Relaxed structures from a DFT study of these cases:
- C on O's site with added H near the interface of amorphous Al2O3 on amorphous InGaZnO4
- C on O's site near the interface of amorphous Al2O3 on amorphous InGaZnO4

They can include metastable forms and reference structures, such as a clean host or a free molecule. Learned potentials proposed many of the starting structures, and made any amorphous part.

A periodic cell (Al52CGa20HIn20O157Zn20, charge -1), relaxed in r2SCAN:
271
Lattice="11 0 0 0 11 0 0 0 25.6374" pbc="T T T"
O 7.59 9.485 0.231
Ga 8.284 3.753 0.337
O 0.288 9.924 0.256
In 2.564 3.948 0.491
Zn 6.925 0.252 0.654
Zn 3.573 0.527 0.675
O 5.707 7.192 0.661
Ga 5.694 5.301 1.085
O 8.96 5.327 1.112
In 3.57 7.501 1.089
O 1.387 7.715 1.13
In 9.423 9.091 1.087
O 5.875 3.218 1.18
In 10.942 6.143 1.17
O 3.839 5.381 1.302
O 3.36 9.773 1.54
O 3.096 2.205 1.606
O 9.066 2.649 1.615
Zn 10.968 2.889 1.667
O 0.4 0.971 1.765
Zn 1.49 9.636 1.857
O 0.922 4.471 2.176
O 5.776 0.274 2.275
O 9.689 7.525 2.541
O 8.829 10.557 2.533
Ga 5.811 2.085 2.571
O 6.393 5.539 2.86
Zn 8.462 5.795 2.996
Ga 10.405 0.277 3.145
O 4.304 7.685 3.097
Ga 2.864 2.011 3.401
In 4.327 9.865 3.423
Zn 8.848 2.815 3.532
O 0.448 9.707 3.516
O 1.12 6.708 3.722
O 7.161 1.998 3.832
O 4.608 2.648 3.885
O 2.925 0.317 4.031
Zn 4.998 4.669 3.991
Ga 1.35 4.852 3.969
Ga 10.789 7.957 3.98
In 7.459 10.89 4.239
O 1.637 2.965 4.322
O 9.339 4.496 4.257
In 6.073 7.309 4.272
Zn 2.928 7.109 4.361
O 6.071 9.38 4.415
O 10.076 1.426 4.534
O 3.208 5.152 4.563
O 7.961 6.852 4.974
Zn 1.675 10.243 5.048
O 3.03 8.869 5.155
Ga 5.725 2.369 5.518
O 6.194 4.173 5.489
Zn 0.104 2.842 5.63
O 8.808 10.039 5.598
O 10.666 8.035 5.772
O 0.815 4.813 5.865
O 6.613 0.857 6.018
In 8.253 4.926 5.966
O 5.073 6.812 6.074
In 2.768 3.953 6.345
O 4.155 2.284 6.59
In 9.784 0.469 6.709
Zn 0.242 6.422 6.719
In 8.704 8.182 6.656
O 0.797 10.672 6.693
In 3.998 8.358 6.928
O 1.456 2.437 7.138
O 9.683 2.587 7.064
Zn 2.782 0.897 7.321
Zn 5.634 5.432 7.385
O 9.363 6.186 7.381
O 1.775 7.529 7.527
O 4.121 10.407 7.584
O 6.975 8.732 7.731
O 7.355 4.356 7.78
Ga 0.825 9.147 7.785
In 6.338 10.787 7.771
O 3.972 4.55 7.937
O 8.439 0.351 8.369
Ga 4.47 2.804 8.525
O 10.13 8.83 8.457
In 8.023 2.506 8.559
O 6.033 1.812 8.691
In 0.18 3.072 8.736
Zn 8.389 5.503 9.047
O 4.243 8.066 8.978
O 1.921 9.816 9.13
O 3.217 1.565 9.255
O 6.059 6.049 9.314
Zn 2.284 7.12 9.348
O 10.892 1.142 9.488
Ga 3.859 9.815 9.55
O 9.373 3.817 9.65
In 6.419 8.117 9.677
O 5.759 10.267 9.817
Zn 1.622 0.534 9.909
O 1.607 3.941 9.943
Ga 10.039 7.879 10.067
O 8.364 7.077 10.239
O 4.624 3.487 10.336
In 9.359 0.138 10.399
Ga 4.803 5.298 10.424
O 0.51 6.846 10.352
Zn 6.029 1.106 10.607
O 7.92 1.632 10.695
O 3.215 6.285 10.764
Ga 2.901 2.964 10.932
H 2.227 9.196 11.133
O 9.841 9.332 11.272
C 3.251 9.341 11.517
O 2.139 1.361 11.633
In 1.233 5.264 11.617
In 9.105 3.024 11.699
Ga 4.223 7.565 11.923
O 6.04 8.27 11.902
Zn 7.444 6.428 12.047
O 5.379 5.873 12.113
Zn 3.693 0.119 12.184
O 5.068 1.371 12.252
O 10.941 3.612 12.303
O 8.097 4.671 12.449
O 10.053 0.982 12.525
O 2.817 4.05 12.454
Ga 0.837 1.289 12.936
Ga 9.811 8.94 13.093
O 8.313 7.832 13.301
Ga 2.32 9.075 13.327
Zn 4.302 4.775 13.39
O 0.559 8.29 13.447
O 3.287 7.369 13.505
O 0.604 5.592 13.641
Ga 5.946 1.978 13.709
O 7.8 2.203 13.722
Ga 6.645 8.603 13.679
O 1.591 10.815 13.842
O 5.862 3.799 14.062
Al 0.036 3.988 14.092
Al 7.709 4.093 14.069
O 6.403 10.323 14.102
O 0.812 2.399 14.363
Al 0.654 6.977 14.644
O 9.57 10.009 14.571
In 9.3 1.103 14.764
O 9.399 3.805 14.862
O 7.457 5.604 15.054
O 3.09 9.249 15.12
O 5.728 7.659 15.214
O 4.117 5.699 15.323
Al 3.668 7.524 15.309
O 5.341 1.467 15.42
O 10.214 7.263 15.602
Al 1.924 10.476 15.597
O 1.982 6.789 15.741
Al 6.237 10.958 15.701
O 3.053 3.398 15.793
Al 5.814 5.737 15.802
O 0.663 4.269 16.026
Al 8.641 6.537 16.035
Al 9.842 9.015 16.031
Al 1.38 2.521 16.084
Al 2.461 5.061 16.063
O 7.878 0.358 16.26
O 2.232 1.007 16.316
Al 4.6 2.798 16.402
O 8.21 8.293 16.373
O 0.476 9.704 16.373
O 10.509 1.896 16.534
Al 9.787 3.598 16.683
O 5.722 4.154 16.79
O 5.537 9.787 16.807
Al 6.52 8.255 16.905
O 8.936 5.194 17.195
O 8.056 2.866 17.264
O 3.963 7.684 17.292
O 6.659 6.426 17.362
Al 7.265 4.396 17.615
O 2.744 10.2 17.747
Al 7.908 1.207 17.8
O 2.51 5.224 17.841
Al 4.195 9.331 17.846
O 4.286 1.983 17.93
Al 2.636 1.081 18.148
O 1.539 2.614 18.057
Al 0.999 9.621 18.084
Al 2.728 6.895 18.318
O 10.322 3.558 18.505
O 6.484 0.575 18.647
Al 10.879 1.823 18.629
O 1.377 7.977 18.555
O 10.204 9.138 18.584
Al 1.153 4.332 18.654
O 6.741 8.537 18.705
O 0.864 0.243 18.837
O 9.313 0.867 18.804
O 0.126 5.785 18.906
Al 7.206 6.833 19.144
Al 9.457 5.09 19.213
O 7.47 4.788 19.333
O 8.946 6.877 19.342
Al 10.701 7.481 19.28
Al 5.117 1.557 19.467
O 4.554 9.374 19.641
Al 9.481 10.339 19.669
Al 6.38 10.003 19.782
O 3.335 0.937 19.898
O 3.453 6.764 19.937
O 5.949 6.425 20.347
O 0.446 1.954 20.449
O 1.88 4.268 20.352
O 5.999 2.837 20.452
O 7.989 10.193 20.512
Al 0.968 0.237 20.723
Al 4.839 7.795 20.74
Al 6.163 4.66 20.783
O 5.567 0.388 20.876
O 9.772 4.741 20.945
O 2.066 9.792 20.858
Al 3.755 10.514 20.939
O 0.112 7.513 21.012
Al 2.951 5.504 21.058
O 10.439 10.409 21.103
Al 1.299 3.024 21.486
O 6.194 8.803 21.471
O 4.381 4.602 21.63
Al 6.602 1.687 21.817
Al 0.054 5.814 21.814
Al 1.667 8.203 21.782
O 3.609 8.25 22.015
Al 7.591 9.633 22.137
O 1.823 6.299 22.161
O 8.274 2.36 22.253
O 7.196 4.88 22.301
Al 8.881 4.217 22.395
O 1.003 0.508 22.54
O 2.697 2.486 22.509
O 0.424 3.99 22.647
O 3.865 10.952 22.754
Al 4.151 3.402 22.917
Al 10.612 10.271 22.886
O 6.984 0.119 23.003
O 9.059 9.097 22.997
O 5.621 2.437 23.12
O 9.786 5.966 23.093
Al 2.474 0.881 23.316
O 0.771 8.888 23.287
O 5.028 6.442 23.608
Al 4.146 7.91 23.642
Al 6.584 5.769 23.718
Al 5.348 10.831 23.729
Al 9.277 7.485 23.773
Al 8.714 1.745 23.877
O 10.003 0.548 24.199
O 9.309 3.56 24.215
O 7.58 7.177 24.203
Al 0.094 3.942 24.344
O 5.363 9.131 24.256
O 4.064 3.497 24.684
O 2.825 8.038 24.764
O 2.15 0.55 24.974
Al 5.716 2.66 25.018
Al 1.047 8.405 25.023
O 6.692 4.612 25.098
O 5.192 0.828 25.197
O 7.503 1.957 25.175
O 0.992 5.162 25.213
O 10.265 7.681 25.236
Al 6.562 8.233 25.215
O 0.578 2.587 25.363
Al 0.45 0.753 25.53

A periodic cell (Al52CGa20HIn20O157Zn20, charge +4, net moment 1 μB), relaxed in r2SCAN:
271
Lattice="11 0 0 0 11 0 0 0 25.6374" pbc="T T T"
O 0.238 9.86 0.235
Ga 8.246 3.694 0.29
O 7.507 9.431 0.255
In 2.529 3.882 0.463
Zn 6.854 0.199 0.68
Zn 3.475 0.514 0.689
O 5.616 7.158 0.68
Ga 5.623 5.256 1.041
In 10.874 6.08 1.042
In 9.366 9.057 1.027
O 8.929 5.248 1.141
In 3.511 7.455 1.141
O 5.745 3.174 1.155
O 1.337 7.642 1.18
O 3.767 5.306 1.415
O 9.027 2.603 1.6
Zn 10.924 2.814 1.598
O 0.349 0.899 1.74
O 2.972 2.141 1.743
O 3.255 9.854 1.715
Zn 1.391 9.582 1.832
O 0.939 4.392 2.084
O 5.763 0.242 2.4
Ga 5.66 2.072 2.548
O 9.69 7.47 2.477
O 8.74 10.517 2.508
O 6.34 5.539 2.809
Zn 8.342 5.925 2.879
Ga 10.316 0.24 3.092
O 4.212 7.692 3.156
Ga 2.756 2.018 3.543
Zn 8.764 2.862 3.457
O 0.349 9.639 3.502
In 4.201 9.89 3.563
Ga 1.585 4.831 3.717
O 7.049 2.122 3.799
O 4.519 2.682 3.909
Zn 4.92 4.692 3.865
Ga 10.726 7.843 3.947
O 1.09 6.569 3.974
In 6.019 7.368 4.231
In 7.364 10.912 4.154
O 9.489 4.343 4.447
O 2.837 0.439 4.49
O 10.034 1.407 4.481
O 1.571 3.112 4.547
Zn 2.931 7.11 4.531
O 5.954 9.438 4.573
O 3.196 5.139 4.685
O 7.96 6.873 4.754
Zn 1.434 9.989 5.075
O 2.997 8.9 5.24
Ga 5.857 2.477 5.425
O 6.137 4.328 5.421
Zn 10.778 3.2 5.466
O 8.716 10.032 5.559
O 10.689 8.035 5.743
In 8.174 5.061 5.873
O 6.832 1.022 6.009
O 4.999 6.887 6.049
In 9.832 0.483 6.496
Zn 3.011 0.81 6.504
In 2.734 3.911 6.476
O 4.296 2.347 6.554
In 8.747 8.273 6.677
Zn 0.275 6.522 6.811
O 0.779 10.645 6.755
O 0.801 4.685 6.868
In 4.022 8.403 7.022
O 9.93 2.509 7.113
Zn 5.569 5.355 7.159
O 9.227 6.301 7.29
O 1.813 2.155 7.511
O 4.268 10.528 7.452
O 1.896 7.671 7.627
O 7.359 4.264 7.66
In 6.517 10.845 7.666
O 6.984 8.836 7.803
Ga 0.929 9.242 7.965
O 4.051 4.461 8.079
O 8.651 0.357 8.333
In 8.169 2.506 8.408
Ga 4.527 2.646 8.472
O 10.229 8.759 8.458
O 6.154 1.749 8.601
In 0.306 3.438 8.59
Zn 8.211 5.609 8.871
O 6.046 6.187 8.964
Zn 1.604 0.986 9.104
O 4.163 8.391 9.17
O 1.985 10.082 9.285
Ga 3.886 10.327 9.331
O 9.43 4.026 9.472
Zn 2.396 7.304 9.494
O 3.523 1.366 9.638
In 6.309 8.174 9.686
O 1.777 3.733 10.068
Ga 4.944 5.214 10.082
Ga 10.089 7.794 10.053
O 5.665 10.382 10.09
O 0.065 1.45 10.199
O 8.344 7.098 10.165
In 9.434 0.115 10.333
O 4.884 3.388 10.325
O 0.615 6.782 10.325
Zn 6.07 1.472 10.566
O 8.029 1.744 10.573
O 3.394 6.186 10.718
Ga 3.184 2.818 10.993
O 9.857 9.263 11.152
In 8.955 3.359 11.407
In 1.402 5.202 11.569
O 5.836 5.832 11.682
Zn 7.735 6.514 11.983
O 2.219 1.282 12.114
Ga 4.498 6.992 12.068
O 5.724 8.434 12.095
Ga 0.295 1.653 12.196
O 10.842 3.455 12.228
Zn 5.403 10.329 12.226
O 5.208 1.226 12.288
O 2.92 3.932 12.457
O 9.989 0.419 12.558
O 8.324 4.825 12.577
Ga 9.894 9.266 13.018
O 8.354 7.988 13.153
Ga 2.388 8.908 13.161
C 2.475 0.954 13.342
O 3.309 7.24 13.372
O 0.593 8.37 13.419
O 0.503 5.537 13.453
Ga 6.121 1.95 13.699
O 7.955 2.219 13.691
Zn 4.116 4.271 13.838
O 1.908 10.956 13.831
H 3.193 1.536 13.917
O 5.958 3.771 13.919
Ga 6.754 8.458 13.876
Al 10.985 3.933 14.091
Al 7.78 4.112 14.093
O 6.38 10.244 14.058
O 0.517 2.158 14.202
Al 0.601 6.93 14.507
In 9.422 1.031 14.749
O 9.573 9.941 14.694
O 3.127 9.158 14.944
O 9.399 3.878 14.955
O 7.446 5.628 15.04
O 5.728 7.613 15.229
O 4.153 5.678 15.307
Al 3.649 7.455 15.297
O 5.377 1.429 15.358
O 3.2 3.365 15.552
O 1.973 6.7 15.551
O 10.24 7.176 15.58
Al 6.244 10.916 15.697
O 0.813 4.172 15.773
Al 5.835 5.739 15.846
Al 2.128 10.335 15.781
Al 1.222 2.399 15.986
Al 2.454 4.994 16.001
Al 8.686 6.45 16.039
Al 9.899 8.92 16.113
O 7.864 0.343 16.221
O 2.247 1.004 16.223
O 8.215 8.197 16.343
O 0.577 9.613 16.317
Al 4.643 2.734 16.384
O 10.473 1.876 16.53
O 5.736 4.11 16.726
Al 9.613 3.492 16.751
O 5.544 9.712 16.769
Al 6.564 8.207 16.962
O 8.867 5.131 17.235
O 3.891 7.641 17.237
O 7.981 2.805 17.322
O 6.59 6.387 17.411
O 2.781 10.149 17.574
Al 7.198 4.352 17.681
Al 7.874 1.122 17.802
O 2.469 5.176 17.763
O 4.276 1.961 17.895
Al 4.222 9.258 17.855
O 1.516 2.591 17.962
Al 2.624 1.091 18.112
Al 0.992 9.564 18.058
Al 2.709 6.828 18.32
O 10.171 9.085 18.443
O 10.301 3.506 18.483
O 1.373 7.938 18.543
O 6.44 0.504 18.628
Al 10.868 1.766 18.62
Al 1.138 4.283 18.643
O 6.738 8.503 18.727
O 0.911 0.197 18.763
O 9.315 0.783 18.756
O 0.104 5.737 18.845
Al 9.434 5.056 19.212
Al 7.183 6.786 19.198
O 8.931 6.847 19.325
Al 10.688 7.424 19.251
O 7.429 4.764 19.373
Al 5.098 1.515 19.455
O 4.518 9.319 19.629
Al 9.441 10.25 19.624
O 3.329 0.882 19.832
Al 6.351 9.958 19.815
O 3.432 6.696 19.924
O 1.863 4.208 20.322
O 0.447 1.883 20.395
O 5.958 2.797 20.445
O 5.921 6.395 20.392
O 7.971 10.164 20.514
Al 0.958 0.167 20.689
Al 6.116 4.619 20.815
Al 4.799 7.747 20.766
O 2.069 9.743 20.828
O 5.535 0.349 20.87
O 9.743 4.702 20.925
Al 3.743 10.489 20.927
O 0.095 7.462 20.977
O 10.447 10.298 21.025
Al 2.918 5.449 21.062
Al 1.264 2.965 21.459
O 6.151 8.792 21.462
O 4.347 4.558 21.648
Al 6.561 1.652 21.815
Al 0.016 5.769 21.808
Al 1.645 8.147 21.764
O 3.564 8.168 22.032
Al 7.557 9.605 22.144
O 8.232 2.314 22.246
O 1.778 6.234 22.154
O 7.162 4.825 22.317
Al 8.851 4.162 22.38
O 0.953 0.449 22.506
O 2.652 2.426 22.491
O 0.363 3.913 22.61
O 3.831 10.907 22.743
Al 10.581 10.201 22.836
Al 4.098 3.343 22.913
O 6.955 0.088 23.023
O 9.031 9.05 22.976
O 5.565 2.37 23.13
O 9.744 5.909 23.083
Al 2.425 0.817 23.294
O 0.75 8.832 23.266
Al 6.55 5.724 23.72
O 4.99 6.397 23.665
Al 9.229 7.433 23.744
Al 4.095 7.861 23.668
Al 5.304 10.793 23.739
Al 8.642 1.66 23.862
O 9.962 0.487 24.18
O 9.272 3.496 24.222
O 7.543 7.134 24.22
Al 0.061 3.864 24.305
O 5.31 9.091 24.255
O 4.009 3.436 24.688
O 2.793 8.02 24.825
O 2.106 0.485 24.959
Al 5.661 2.591 25.013
Al 1.011 8.359 25.001
O 6.656 4.577 25.117
O 5.133 0.766 25.245
O 7.447 1.911 25.185
O 0.961 5.098 25.159
O 10.232 7.627 25.208
Al 6.49 8.178 25.211
O 0.567 2.527 25.344
Al 0.395 0.688 25.482

A periodic cell (Al52CGa20HIn20O157Zn20, charge +2, net moment 1 μB), relaxed in r2SCAN:
271
Lattice="11 0 0 0 11 0 0 0 25.6374" pbc="T T T"
O 0.262 9.875 0.239
Ga 8.276 3.728 0.3
O 7.523 9.434 0.255
In 2.553 3.902 0.463
Zn 6.916 0.219 0.709
Zn 3.528 0.522 0.721
O 5.639 7.158 0.694
In 9.38 9.055 1.036
Ga 5.653 5.263 1.084
In 10.882 6.097 1.077
O 5.78 3.207 1.169
O 8.925 5.285 1.157
In 3.528 7.459 1.155
O 1.349 7.661 1.183
O 3.789 5.32 1.409
O 9.085 2.641 1.587
Zn 10.98 2.844 1.622
O 0.391 0.925 1.739
O 3.03 2.164 1.742
O 3.283 9.848 1.723
Zn 1.414 9.602 1.838
O 0.973 4.439 2.086
O 5.771 0.28 2.394
O 8.741 10.582 2.421
O 9.683 7.484 2.515
Ga 5.671 2.114 2.57
O 6.362 5.547 2.86
Zn 8.412 5.848 2.993
Ga 10.313 0.268 3.062
O 4.2 7.668 3.177
Zn 8.772 2.899 3.444
Ga 2.776 2.049 3.542
O 0.354 9.677 3.49
In 4.204 9.877 3.588
Ga 1.618 4.859 3.741
O 7.074 2.161 3.792
O 4.533 2.717 3.933
O 1.103 6.605 3.946
Zn 4.95 4.711 3.974
Ga 10.745 7.884 3.964
In 7.334 10.924 4.095
In 6.005 7.33 4.274
O 10.042 1.491 4.4
O 9.425 4.471 4.369
O 2.887 0.463 4.476
O 1.552 3.12 4.453
O 5.985 9.391 4.493
Zn 2.921 7.119 4.56
O 3.202 5.156 4.752
O 7.93 6.88 4.894
Zn 1.459 10.083 5.063
O 2.971 8.913 5.24
Zn 10.813 3.309 5.399
O 8.746 10.069 5.414
Ga 5.842 2.503 5.458
O 6.204 4.335 5.476
O 10.627 8.045 5.752
O 6.63 0.918 5.893
In 8.24 5.035 6
O 4.985 6.913 6.129
In 9.769 0.606 6.385
Zn 3.057 0.908 6.516
In 8.645 8.28 6.542
O 4.333 2.455 6.637
In 2.727 3.986 6.642
O 0.749 4.736 6.698
O 0.644 10.679 6.656
O 9.719 2.713 6.933
Zn 0.239 6.574 6.862
In 3.941 8.422 7.064
O 1.772 2.185 7.335
Zn 5.643 5.461 7.299
O 9.259 6.375 7.406
O 4.234 10.541 7.393
In 6.477 10.85 7.638
O 1.777 7.769 7.653
O 6.98 8.815 7.749
O 7.335 4.394 7.785
Ga 0.882 9.404 7.966
O 8.565 0.418 8.104
O 4.112 4.568 8.164
In 8.166 2.558 8.52
In 0.127 3.478 8.493
O 6.223 1.78 8.601
Ga 4.653 2.761 8.56
O 10.2 9.063 8.672
Zn 8.296 5.609 9.042
Zn 1.708 1.312 9.171
O 6.004 6.259 9.209
O 4.055 8.445 9.21
O 1.97 10.312 9.162
Ga 3.87 10.395 9.29
Zn 2.271 7.287 9.496
O 3.65 1.425 9.609
O 10.885 1.549 9.636
O 9.349 3.97 9.609
O 1.723 3.927 9.662
In 6.316 8.266 9.7
O 5.748 10.388 9.826
In 9.623 10.969 9.93
Ga 10.074 7.865 10.144
Ga 4.835 5.229 10.19
O 5.06 3.432 10.349
O 0.55 6.816 10.348
O 8.334 7.158 10.268
Zn 6.318 1.153 10.552
O 8.188 1.457 10.557
O 3.306 6.239 10.756
Ga 3.754 2.399 11.34
O 9.874 9.381 11.263
H 2.185 9.979 11.275
In 1.407 4.942 11.425
In 9.341 2.841 11.578
O 2.413 0.904 11.885
C 2.882 10.603 11.866
O 5.573 5.825 12.005
Zn 7.687 6.251 11.988
Ga 4.354 7.208 11.998
O 5.657 8.56 11.96
O 5.198 1.369 12.187
O 0.153 3.419 12.249
O 3.093 3.784 12.326
O 8.291 4.507 12.368
Zn 4.797 10.366 12.485
O 10.115 0.993 12.735
Ga 0.894 1.267 13.034
Ga 9.784 8.99 13.041
O 8.225 7.853 13.116
O 3.278 7.671 13.345
Zn 4.389 4.671 13.388
O 0.525 8.264 13.359
O 0.801 5.492 13.466
Ga 2.172 9.223 13.471
Ga 6.011 2.01 13.735
Ga 6.625 8.502 13.709
O 7.833 2.136 13.759
O 5.973 3.815 13.988
Al 0.161 3.942 14.038
Al 7.842 4.032 14.004
O 6.146 10.269 14.005
O 1.355 10.775 14.094
O 1.119 2.484 14.332
Al 0.657 6.882 14.473
O 9.466 9.906 14.568
In 9.333 1.025 14.779
O 9.508 3.798 14.787
O 7.502 5.586 14.954
O 4.159 5.733 15.147
O 5.749 7.654 15.173
O 3.089 9.269 15.162
Al 3.662 7.549 15.291
O 5.297 1.457 15.377
O 10.214 7.16 15.446
O 1.997 6.776 15.579
Al 5.856 5.699 15.737
Al 6.151 10.932 15.673
O 3.109 3.44 15.816
Al 1.931 10.444 15.805
O 0.695 4.276 16.002
Al 2.446 5.072 16.03
Al 8.667 6.456 16.001
Al 9.875 8.903 15.965
Al 1.448 2.525 16.089
O 7.802 0.284 16.196
O 2.308 1.025 16.359
O 10.558 1.867 16.425
Al 4.599 2.772 16.434
O 8.257 8.208 16.366
O 0.432 9.631 16.443
Al 9.824 3.554 16.631
O 5.746 4.127 16.716
O 5.526 9.727 16.78
Al 6.57 8.227 16.921
O 8.928 5.12 17.148
O 8.068 2.782 17.189
O 6.652 6.401 17.306
O 3.932 7.639 17.253
Al 7.281 4.304 17.582
O 2.705 10.137 17.702
Al 7.895 1.128 17.755
O 2.494 5.235 17.803
Al 4.18 9.282 17.838
O 4.306 1.969 17.958
O 1.537 2.6 18.062
Al 2.637 1.071 18.186
Al 0.95 9.559 18.163
Al 2.739 6.868 18.35
O 10.308 3.502 18.468
O 6.479 0.519 18.638
Al 1.161 4.314 18.646
O 1.37 7.916 18.586
O 9.32 0.804 18.747
Al 10.883 1.789 18.661
O 6.755 8.495 18.703
O 10.207 9.085 18.687
O 0.88 0.218 18.85
O 0.11 5.73 18.915
Al 7.195 6.767 19.122
Al 9.447 5.022 19.212
O 7.449 4.72 19.293
O 8.93 6.802 19.32
Al 10.676 7.419 19.315
Al 5.129 1.507 19.484
O 4.542 9.323 19.628
Al 9.458 10.313 19.696
Al 6.373 9.954 19.791
O 3.342 0.883 19.9
O 3.466 6.72 19.952
O 1.895 4.232 20.339
O 5.951 6.376 20.339
O 0.438 1.919 20.461
O 5.992 2.788 20.474
O 7.968 10.184 20.536
Al 0.956 0.201 20.75
Al 6.15 4.611 20.779
Al 4.84 7.746 20.757
O 5.562 0.334 20.885
O 9.748 4.681 20.944
O 2.049 9.75 20.86
O 0.081 7.458 21.042
Al 3.75 10.46 20.953
Al 2.95 5.466 21.073
O 10.416 10.4 21.128
Al 1.307 2.996 21.476
O 6.186 8.761 21.472
O 4.38 4.566 21.646
Al 6.586 1.637 21.833
Al 0.038 5.758 21.826
Al 1.648 8.155 21.786
O 3.597 8.214 22.029
O 1.815 6.259 22.167
Al 7.571 9.602 22.154
O 8.251 2.316 22.271
O 7.172 4.835 22.305
Al 8.852 4.166 22.391
O 2.687 2.443 22.51
O 0.993 0.46 22.57
O 0.424 3.959 22.628
O 3.861 10.915 22.77
Al 4.139 3.356 22.915
Al 10.597 10.226 22.898
O 6.971 0.084 23.041
O 9.041 9.058 23.01
O 5.596 2.374 23.146
O 9.757 5.904 23.101
Al 2.471 0.841 23.327
O 0.763 8.842 23.295
Al 6.559 5.73 23.715
O 5.003 6.412 23.652
Al 4.113 7.879 23.666
Al 9.245 7.434 23.755
Al 5.33 10.8 23.767
Al 8.675 1.684 23.888
O 9.985 0.509 24.22
O 9.304 3.509 24.226
O 7.555 7.133 24.224
Al 0.088 3.899 24.316
O 5.327 9.096 24.274
O 4.042 3.456 24.691
O 2.815 8.023 24.832
O 2.153 0.509 24.994
Al 5.694 2.612 25.026
Al 1.031 8.363 25.022
O 6.678 4.584 25.111
O 7.478 1.929 25.204
O 0.974 5.137 25.173
O 10.243 7.634 25.224
Al 6.509 8.177 25.223
O 5.171 0.783 25.263
O 0.611 2.558 25.345
Al 0.437 0.713 25.5
